Simulation summary

| Crystal | Space group | Case | Theory | Remark | ⁷⁵As isotropic hyperfine coupling constant a_iso [MHz] | ⁷⁵As dipolar hyperfine coupling A_dip (A∥ = A_iso + 2A_dip) [MHz] |
|---|---|---|---|---|---|---|
| zinc-blende GaAs | F-43m | Ga on As's site next to Ga on As's site, charge 0, spin 1, about Cs symmetry, nucleus: As with 4 Ga at 2.45 to 2.48 Å, 3.92 Å from the atom with the most spin, mean of 2 alike | HSE | the ground state is unsure; the isotropic part lacks core polarization; in a test radical the isotropic part was over 25% off the all-electron value | 19.7 | 6.97 |